First-principles data

Crystal  Case  Theory  Remark  Core-level Hf 4f7/2 binding-energy shift (relative to the substrate's own line) [eV]
chlorinated monoclinic HfO₂ (-111), terminal Cl density 2.3 nm⁻², bridging Cl density 6.9 nm⁻²  surface Hf atom (bonded to 4 O and 3 Cl, and to O of the adsorbate; 1.9 Å below the adsorbate-free surface's top heavy atom) beside intact adsorbed HCOOH, coverage 0.76 per nm²  PBEsol ΔSCF on r2SCAN+rVV10 geometries  its lab check passed, but had no case like this; less sure for a transition metal in a compound  0.36